When Cu5Ag4 (I4/mmm) is calculated with r2SCAN meta-GGA, the mean Bader charge (Cu) is 0.02 e and the mean Bader charge (Ag) is -0.03 e. We ran r2SCAN+rVV10 on C8H18Si2 (P21/c) and found that its mean Bader charge (Si) is 2.96 e, its mean Bader charge (C) is -0.80 e and its mean Bader charge (H) is 0.03 e.